DFT results

| crystal | space group | case | functional | remark | result | experiment |
|---|---|---|---|---|---|---|
| BaIrPtS$_2$O$_4$ | C2 | - | SevenNet-0 (machine-learned potential) | - | ΔE$_f$ -0.91 eV/atom | - |
| V5RuGe2 | P-4m2 | Pd substituting for Ru, 1 in 4 | vdW-DF-cx | doubtful: it includes the strain energy of another functional's geometry | ΔE$_{sub}$ 0.85 eV | - |
| Ni$_2$In$_3$ | P$\bar{3}$m1 | - | HISS | - | mean density of states in a window of roughly ±0.4 eV centred on E$_F$ 0.239 states/eV per atom | - |
| TaWS$_2$Se$_2$ | P3m1 | neutral S-on-W antisite, 24 atoms per supercell | rev-vdW-DF2 | - | mean density of states in a window of roughly ±0.4 eV centred on E$_F$ 0.552 states/eV per atom | - |
| CoI$_3$ | C2/m | - | rVV10 | doubtful | CBM effective mass 1.07 m0 | - |
| orthorhombic calcium metagermanate perovskite | - | K-on-Ca substitution, 25% K substitution | SCAN | doubtful: the moment doesn't fit the electron count, so bands are partly filled on this k-mesh | net spin magnetization integrated over the cell 0.618 μ_B; max. atomic spin moment m$_s$ 0.078 μ_B | - |
| Mg2Sc2Ir4B | I4/mmm | Cd substituting for Mg, 1 in 8 | DFT-PBEsol | - | mean density of states in a window of roughly ±0.4 eV centred on E$_F$ 0.299 states/eV per atom | - |
| potassium dithiomolybdate(001) surface | C2/c | 12.3 Å thick | DFT-PBEsol | - | surface energy γ 0.14 J/m^2 | - |
| Cd2HgZn3S6 | P3m1 | neutral Li interstitial, 36-atom cell | DFT-r2SCAN | - | maximum host-atom displacement 0.443 Å | - |
| Ta$_2$NbW$_2$Mo$_4$ | C2/m | - | DFT-PBEsol | - | lattice parameter a 13.55 Å; lattice constant b 3.174 Å; lattice parameter c 7.100 Å; theoretical density 13.84 g cm⁻³; ⟨d$_{NN}$⟩ 2.718 Å; conventional-cell β 108.5 degrees | - |
| Al$_2$SSe$_2$ | I4$_1$md | Sb-on-S substitution, 1-in-6 replacement | r²SCAN+rVV10 | - | ΔE$_{sub}$ 2.69 eV | - |
| Cd$_5$Hg$_2$Te$_7$ | Cm | neutral Hg-on-Te antisite (site 6 of 7), 42 atoms per supercell | DFT-PBEsol | - | computed electronic gap between occupied and empty levels 0.000 eV | - |
| Cs$_2$NbBr$_2$I$_4$(110) surface | C2/m | 13.6 Å thick | PET-MAD-S 1.6 (machine-learned potential) | - | surface energy γ 0.11 J/m^2 | - |
| La$_5$FeAg$_2$ | Pbam | - | PET-OMat-S (machine-learned potential) | - | mean atomic volume 30.2 Å³ per atom | - |
| CdIn$_4$As$_4$Se(11$\bar{2}$0) surface | R3m | 4.3 Å thick | DFT-PBEsol | - | computed bandgap energy 1.51 eV | - |
| TeAsCl | P6$_3$mc | 2D form, 1-layer | DFT (LDA) | doubtful: it includes the strain energy of another functional's geometry | ΔE$_f$ -0.35 eV/atom | - |
| indium(III) antimonide-IV | Cmcm | Ru-on-In substitution (site 1 of 2), 1-in-12 replacement | DFT-HSE06 | doubtful: it includes the strain energy of another functional's geometry | ΔE$_{sub}$ 1.20 eV | - |
| PdAg$_2$F$_5$(110) surface | C2/c | 9.6 Å thick | GAM | doubtful: it includes the strain energy of another functional's geometry | surface energy γ 0.26 J/m^2 | - |
| strontium tellurate(001) surface | C2/c | 4.1 Å thick | N12 | - | conduction band minimum below the vacuum level 3.77 eV | - |
| TaPt | P4/nmm | neutral Pt-on-Ta antisite, 32 atoms per supercell | r²SCAN+SOC | - | mean density of states in a window of roughly ±0.4 eV centred on E$_F$ 0.559 states/eV per atom | - |
| Zn$_2$VO$_4$(100) surface | C2/m | 10.2 Å thick | DFT-r2SCAN | - | max. atomic spin moment m$_s$ 0.873 μ_B | - |
| Hf$_2$Zr$_5$NbN$_8$ | P2/m | neutral N vacancy (next to 2 Hf and 4 Zr), 32-site supercell, all Δμ = 0 relative to the elemental phases | PET-OMat-S (machine-learned potential) | - | E$_{form}$ 3.46 eV | - |
| CrCu$_8$(100) surface | I4/mmm | 7.6 Å thick | HISS | doubtful: it includes the strain energy of another functional's geometry | surface energy γ 1.57 J/m^2 | - |
| Mg$_5$Au$_3$(101) surface | I4/mcm | 11.9 Å thick | r²SCAN+SOC | doubtful: it includes the strain energy of another functional's geometry | surface energy γ 0.99 J/m^2 | - |
| CoPdSi$_4$(11$\bar{2}$0) surface | R$\bar{3}$m | 5.8 Å thick | DFT-PBEsol | doubtful: the cell's symmetry or starting geometry may have kept it from a lower structure | WF 4.89 eV | - |
| Sc$_2$AuAl$_3$(10$\bar{1}$0) surface | P6$_3$/mmc | 13.9 Å thick | DFT-r2SCAN | - | WF 3.61 eV | - |
| Ga-III | I4/mmm | (100) surface, 11.2 Å film | DFT-r2SCAN | - | WF 4.26 eV | Ga (Cmce): work function = 4.2 eV (metallic) |
| LaPd$_4$Sn$_2$(101) surface | I4/mcm | 8.8 Å thick | DFT-HSE06 | - | WF 3.98 eV | - |
| Cd$_7$SSe$_2$Te$_4$ | Cm | Mn-on-Cd substitution (site 4 of 7), 1-in-14 replacement | DFT-PBEsol | - | ΔE$_{sub}$ 0.70 eV | - |
| Ru2CoAl3 | P4/nmm | - | DFT (LDA) | - | mean density of states in a window of roughly ±0.4 eV centred on E$_F$ 0.689 states/eV per atom | - |
| lanthanum scandate | P2$_1$/m | neutral La-on-Sc antisite, 30-site supercell, all Δμ = 0 relative to the elemental phases | SevenNet-0+D3(BJ) (machine-learned potential) | - | E$_{form}$ 0.92 eV | - |
| SrGeV$_2$O$_8$ | P$\bar{3}$ | neutral Ge-on-vanadium antisite, 36 atoms per supercell | DFT-PBEsol | - | net spin magnetization integrated over the cell 1 μ_B; max. atomic spin moment m$_s$ 0.423 μ_B | - |